Computed values

When tetragonal ZrNi$_2$Ge$_3$ [#139] is calculated with PBEsol, the energy of formation is -0.56 eV per atom.

When cubic Mo$_3$Cu [#223] is calculated with WC, the calculated band gap is 0.00 eV.

We ran r2SCAN on cubic perovskite sodium tantalate (remark: doubtful) and found that its hole mass (harmonic mean over directions) is 1.603 m_e.

We ran PET-OMat-S (machine-learned potential) on BAl4P4As [R3m] (remark: without LO-TO splitting) and found that its top optical phonon is 700 cm⁻¹.

When monoclinic YScN$_2$ [#5] is calculated with PBEsol, the energy of formation is -1.91 eV per atom.

When trigonal Gd$_2$CN$_2$O$_2$ [#164] is calculated with r2SCAN, the volume is 14.5 Å³ per atom.

We ran r2SCAN on rhombohedral Pb$_3$Hg$_2$Te$_5$ [#166] and found that its energy of formation is -0.29 eV per atom.

When KSbI4 [C2/m] (-0.75% biaxial strain in the (100) plane) is calculated with GW (G0W0 from HSE06) (remark: doubtful: the k-points may have missed a band edge, or a crossing of bands), the calculated band gap is 2.92 eV.

We ran WC on orthorhombic W$_3$MoSi$_2$ [#42] and found that its density of states within about 0.2 eV of the Fermi level is 0.617 states/eV per atom.

We ran HSE12s on monoclinic V$_5$Se$_2$S$_2$ [#12] (+3.6% biaxial strain in the (001) plane, other dimensions held) and found that its calculated band gap is 0.00 eV.

We ran PET-OMat-S (machine-learned potential) on monoclinic K$_3$NaAg$_2$SbBi [#6] (Pm order with 52% unlike pairs) and found that its volume is 34.3 Å³ per atom.

When rhombohedral VGaO$_2$ [#166] is calculated with RPA@r2SCAN, the energy of formation is -1.84 eV per atom.

We ran HSE06 on Ga4NPAs2 [P-4m2] and found that its volume is 18.9 Å³ per atom.

When cubic In$_2$Sn [#225] (on the lattice of In2Ge) is calculated with PBEsol, the lowest optical phonon at the zone centre (negative if imaginary) is 114.4 cm⁻¹.

We ran HSE06 on orthorhombic InWN$_3$ [#26] (+2% biaxial strain in the (001) plane) and found that its calculated band gap is 1.87 eV.

When monoclinic H$_4$NiO$_2$Br$_2$ [#12] is calculated with HSE06, the net moment is 0.22 μB per atom.

When monoclinic SnGeSSe$_3$ [#11] (+1.5% biaxial strain in the (100) plane) is calculated with rev-vdW-DF2, the calculated band gap is 0.00 eV.

We ran optPBE-vdW on Y2NiAl4Ge2 [I4/mmm] and found that its density of states within about 0.2 eV of the Fermi level is 0.362 states/eV per atom.

When C2H6Hg [P21/c] (+1.12% shear strain between [001] and [010]) is calculated with r2SCAN+D3(BJ), the mean electron mass is 0.79 electron masses.

We ran PBEsol on orthorhombic Pd$_4$NiCuSn$_2$ [#47] (+1.5% shear strain between [010] and [001]) and found that its lowest optical phonon at the zone centre (negative if imaginary) is 90.84 cm⁻¹.

We ran HSE06 on Ga2Al2BAs5 [R3m] (-3.6% uniaxial strain along [0001], other dimensions held) and found that its mean distance to the nearest neighbour is 2.311 Å, its shortest distance from As to its first shell of neighbours is 2.031 Å and its longest distance from As to its first shell of neighbours is 2.404 Å.

When CuBS2 [P21] (-0.75% uniaxial strain along [001]) is calculated with LDA, the hole mass (harmonic mean over directions) is 1.460 m_e.

When NaZnGa2 [Cmcm] is calculated with MACE-MPA-0 (machine-learned potential) (remark: without LO-TO splitting), the top optical phonon is 181 cm⁻¹.

We ran r2SCAN on orthorhombic NbNi$_2$ [#71] (+3.6% shear strain between [001] and [100]) and found that its density of states within about 0.2 eV of the Fermi level is 0.701 states/eV per atom, its mean Fermi velocity is 3.968 10⁵ m/s, its energy relative to the unstrained cell is 2.575 meV/atom and its shear stress is 1.720 GPa.